DFT results

DFT (LDA) gives a two-dimensional structure of MoReSe4 (biaxially strained in plane by +1%) a mean nearest-neighbor separation of 2.486 Å, a thickness excluding van der Waals radii of 3.534 Å, a minimum first-shell distance around Se of 2.466 Å and a longest center-to-vertex distance in the Se coordination polyhedron of 2.564 Å.

DFT (r2SCAN) predicts that Hf2Ti3N5 (C2/m) (+2% biaxial strain in the (001) plane, other dimensions held) has a mean nearest-neighbor separation of 2.162 Å, a minimum first-shell distance around N of 2.138 Å and a longest center-to-vertex distance in the N coordination polyhedron of 2.259 Å.

DFT (PBEsol) gives HfTi3CN (Amm2) (-3% uniaxial strain along [100], other dimensions held) a mean nearest-neighbor separation of 2.082 Å, a minimum first-shell distance around C of 2.061 Å and a longest center-to-vertex distance in the C coordination polyhedron of 2.210 Å.

PBE+D3(BJ) predicts that WMoS3Te (P3m1) (-4.5% (0001) biaxial strain, out-of-plane dimension fixed) has a mean nearest-neighbor separation of 2.434 Å, a minimum first-shell distance around Te of 2.694 Å and a longest center-to-vertex distance in the Te coordination polyhedron of 2.694 Å.

DFT (r2SCAN) gives Nb3VC2N2 (R3m) (on the lattice of Hf3VC2N2) a mean nearest-neighbor separation of 2.201 Å and a mean Nb-site bond distance (CN = 6) of 2.251 Å.

DFT (r2SCAN) gives Zn2SnSiO6 (R3) (+3% (11-20) biaxial strain, out-of-plane dimension fixed) a mean nearest-neighbor separation of 1.892 Å, a minimum first-shell distance around Sn of 2.052 Å and a longest center-to-vertex distance in the Sn coordination polyhedron of 2.182 Å.

DFT (PBEsol) predicts that SnCdSe2 (R-3m) (at the lattice parameters of SnHgSe2) has a mean nearest-neighbor separation of 2.865 Å and a mean Cd-site bond distance (CN = 6) of 2.833 Å.

DFT (PBEsol) gives iron monosilicide (P2_13) (at the lattice parameters of RuSi) a mean nearest-neighbor separation of 2.347 Å and a mean Fe-site bond distance (CN = 13) of 2.686 Å.